Calculated properties

Hg4ZnAs2Cl4 (I-4) / r2SCAN+rVV10 / net magnetization: 0.0 Bohr magnetons per atom